Computed values

compound  space group  system  theory  remark  formation energy [eV]
MgZn2O3  Imm2, No. 44  neutral Zn(Mg) defect, +1% equibiaxial strain in (100) ∥ cubic {110}, supercell size: 30 atoms, pure elemental reservoirs  r2SCAN meta-GGA  doubtful: it includes the strain energy of another functional's geometry  2.49